DFT results

With r²SCAN+rVV10, we obtain for Pu2ScBr6 (space group C2/m) a m*h,b of 2.3 m₀ and a hole mass 25° off the ab-plane normal of 26 m₀.

Calculations on SrFe2As2 (space group I4/mmm) with r²SCAN yield an imaginary dielectric function ε2 (interband only) at 0.5 eV of 6.4, an imaginary dielectric function ε2 (interband only) at 0.75 eV of 6.9, an imaginary dielectric function ε2 (interband only) at 1 eV of 5.8, an imaginary dielectric function ε2 (interband only) at 1.25 eV of 10, an imaginary dielectric function ε2 (interband only) at 1.5 eV of 22 and an imaginary dielectric function ε2 (interband only) at 2 eV of 16.

With r²SCAN, we obtain for Au11PtLa (space group C2/m) an imaginary dielectric function ε2 (interband only) at 0.5 eV of 78, an imaginary dielectric function ε2 (interband only) at 0.75 eV of 54, an imaginary dielectric function ε2 (interband only) at 1 eV of 42, an imaginary dielectric function ε2 (interband only) at 1.25 eV of 32, an imaginary dielectric function ε2 (interband only) at 1.5 eV of 22 and an imaginary dielectric function ε2 (interband only) at 2 eV of 17.

Calculations on Gd4B4O11F2 (space group C2/c) with r²SCAN yield an atomic volume of 10.3 Å^3/atom.

With r²SCAN+rVV10 shifted to the HSE06 gap, we obtain for C17H9ClN2O2 (space group P-1) a refractive index at 589 nm in a direction 54° from the a axis of 1.74, a n(589 nm) at 24° from the b axis of 2.03 and a refractive index (589 nm, 29° from c) of 2.14.

Calculations on ZrFe2CP (space group Cmcm) with r²SCAN yield a maximum spin moment within an atomic sphere of 1.71 Bohr magnetons and an energy change from the most favourable altermagnetic order to the most favourable competing order of -44 meV per magnetic atom.

Calculations on Dy2Tl3SbTe6 (space group C2/m) with r²SCAN+rVV10 (remark: 4f levels left out) yield an E_above_hull of 6 meV/atom, a density of 7.46 g/cm³ and a formation energy with SOC of -0.863 eV per atom.

Calculations on Ga5RuSc6 (space group Cmmm) with r²SCAN yield a ħω_p of 2.23 eV, a Fermi velocity vF (rms) of 3.15 ×10⁵ m/s, a ρλ of 33.8 ×10⁻¹⁶ Ω m², a minimum plasma frequency of 2.00 eV, a maximum Drude plasma frequency of 2.41 eV and an electrical resistivity times electron mean free path (ρ·λ) for transport along the best axis of 29.5 ×10⁻¹⁶ Ω m².